Calculated properties

a mean-field microkinetic model on RPBE//rev-vdW-DF2 (worse than guessing on published processes) run on thermally activated (plasma-free) ALD of Mo5Si3 on Mo5Si3(110) with Si termination, exposures in the order MoCl4, SiHCl3, H2, doses: 10 Pa for 2 s then 100 Pa for 10 s then 100 Pa for 10 s, with 5 s purges (remark: this model missed its lab check; some by-products' volatility is assumed; no growth of Mo5Si3; that may be false, as this functional puts deposition too far uphill) finished: net Mo growth per cycle (100 °C) = 0.00 atoms/nm², net Si growth per cycle (100 °C) = 0.00 atoms/nm², net Mo growth per cycle (200 °C) = 0.00 atoms/nm², net Si growth per cycle (200 °C) = 0.00 atoms/nm²
a mean-field microkinetic model on r²SCAN+rVV10//rev-vdW-DF2 (worse than guessing on published processes) run on Mo(C6H6)2→Si2Cl6→H2 thermal ALD of MoSi2 on Mo/Si-terminated tetragonal MoSi2 (110), doses: 10 Pa for 2 s then 100 Pa for 10 s then 100 Pa for 10 s, with 5 s purges (remark: this model missed its lab check; the model has no sink for the precursor's carbon, so any that stays limits growth; some by-products' volatility is assumed; self-limited growth, with solid SiC favoured; not yet steady) finished: net Mo growth per cycle (400 °C) = 0.36 atoms/nm², net Si growth per cycle (400 °C) = 0.71 atoms/nm²